{"formula": "LaNi2B2", "sg": "I4/mmm", "xc": "GGA-PBE", "shear modulus [GPa]": 48, "Young modulus [GPa]": 127}
{"formula": "GdAuIn", "sg": "P-62m", "xc": "r²SCAN", "shear modulus [GPa]": 41, "Young modulus [GPa]": 107}